OCH3-terminated α-cristobalite SiO2(101) (4.9 OCH3/nm²), tricarbonyl(trimethylenemethane)ruthenium adsorbed, in-plane cell area 1.63 nm²; r2SCAN+rVV10; difference in cell dipole moment, after minus before adsorption (positive if its positive end points outward): -0.44 e Å; ZPE correction to E_ads: 0.02 eV; adsorption entropy ΔS_ads at 250 °C and 1 bar, harmonic approximation: -171 J/(mol K)
amorphous Al2O3 with 7.2 OH per nm², tris(acetylacetonato)ruthenium adsorbed, 2.22 nm² cell; r2SCAN+rVV10 (remark: a lower, reacted state exists; one patch of a glass that a learned potential made; the slab has a lower form); difference in cell dipole moment, after minus before adsorption (positive if its positive end points outward): 0.38 e Å; ZPE correction to E_ads: 0.09 eV; adsorption entropy ΔS_ads at 250 °C and 1 bar, harmonic approximation: -263 J/(mol K)
NH-terminated TiN(111) (a full NH monolayer on the sites of the next N layer), bis(cyclopentadienyl)ruthenium adsorbed, in-plane cell area 0.93 nm²; r2SCAN+rVV10; difference in cell dipole moment, after minus before adsorption (positive if its positive end points outward): 0.01 e Å; adsorbate-induced work function shift: -0.03 eV; ZPE correction to E_ads: 0.03 eV; adsorption entropy ΔS_ads at 250 °C and 1 bar, harmonic approximation: -164 J/(mol K)
wurtzite CoO(0001) with 5.7 bridging OH per nm² (a model of cobalt's native oxide), carrying the product of Ru(EtCp)2 → C14H17Ru* + H* (by C-H scission, and then H2O leaves to the gas, taking the surface's OH with it), H2 adsorbed, in-plane cell area 1.40 nm²; r2SCAN+rVV10 (remark: the precursor's own reaction is doubtful); difference in cell dipole moment, after minus before adsorption (positive if its positive end points outward): 0.00 e Å; ZPE correction to E_ads: 0.05 eV; adsorption entropy ΔS_ads at 250 °C and 1 bar, harmonic approximation: -70 J/(mol K)
Ru (0001), bare, H2 adsorbed on a full inhibitor layer of CF3COOH (bound by CF3COOH → C2O2F3* + ½ H2; 6.3 per nm²), in-plane cell area 1.57 nm²; r2SCAN+rVV10; difference in cell dipole moment, after minus before adsorption (positive if its positive end points outward): 0.03 e Å; adsorbate-induced work function shift: -0.05 eV; ZPE correction to E_ads: 0.14 eV; adsorption entropy ΔS_ads at 250 °C and 1 bar, harmonic approximation: -121 J/(mol K)
(2×1)-reconstructed Si(100) with each dimer capped by one NH2 and one H (NH2 groups all on the same side of the row), MoOCl4 adsorbed, in-plane cell area 1.18 nm²; r2SCAN+rVV10 (remark: an electron probably moves on adsorption); difference in cell dipole moment, after minus before adsorption (positive if its positive end points outward): -1.10 e Å; ZPE correction to E_ads: 0.04 eV; adsorption entropy ΔS_ads at 250 °C and 1 bar, harmonic approximation: -177 J/(mol K)
clean amorphous HfO2, Mo(CO)6 adsorbed, in-plane cell area 1.19 nm²; r2SCAN+rVV10 (remark: one patch of a glass that a learned potential made); difference in cell dipole moment, after minus before adsorption (positive if its positive end points outward): 0.61 e Å; ZPE correction to E_ads: 0.03 eV; adsorption entropy ΔS_ads at 250 °C and 1 bar, harmonic approximation: -185 J/(mol K)
hydroxylated hexagonal La2O3(0001), with 10.0 OH per nm², bis(ethylcyclopentadienyl)ruthenium adsorbed, 1.20 nm² cell; r2SCAN+rVV10 (remark: the slab has a lower form; the surface has many forms, and lower ones may exist); difference in cell dipole moment, after minus before adsorption (positive if its positive end points outward): 0.10 e Å; ZPE correction to E_ads: 0.03 eV; adsorption entropy ΔS_ads at 250 °C and 1 bar, harmonic approximation: -188 J/(mol K)
Cu2O(100) with 5.6 bridging OH per nm² (a model of copper's native oxide), carrying the product of Mo(cht)(CO)3 → Mo(cht)(CO)2* + CO, H2 adsorbed, in-plane cell area 1.43 nm²; r2SCAN+rVV10 (remark: the reference surface relaxed to a lower form); difference in cell dipole moment, after minus before adsorption (positive if its positive end points outward): 0.00 e Å; ZPE correction to E_ads: 0.05 eV; adsorption entropy ΔS_ads at 250 °C and 1 bar, harmonic approximation: -69 J/(mol K)
W (110), bare, H2O adsorbed on a full inhibitor layer of butylamine (bound by BuNH2 → C4H10N* + ½ H2; 6.1 per nm²), in-plane cell area 1.48 nm²; r2SCAN+rVV10; difference in cell dipole moment, after minus before adsorption (positive if its positive end points outward): 0.25 e Å; adsorbate-induced work function shift: -0.30 eV; ZPE correction to E_ads: 0.02 eV; adsorption entropy ΔS_ads at 250 °C and 1 bar, harmonic approximation: -80 J/(mol K)